Simulation summary

Compound & Symmetry & Method & Remark & E$_{form}$ [eV/atom] \\
\hline
TiWCAs & P63mc & r²SCAN & - & -0.58 \\
TlPS$_2$TeSe & P1, no. 1 & SCAN & doubtful: it includes the strain energy of another functional's geometry & -0.15 \\
InSiTe$_3$ & P$\bar{3}$1m, no. 162 & rVV10 & - & -0.18 \\
Ni3Cu2Pt & C2/m & RPA@PBEsol & doubtful: it includes the strain energy of another functional's geometry & -0.05 \\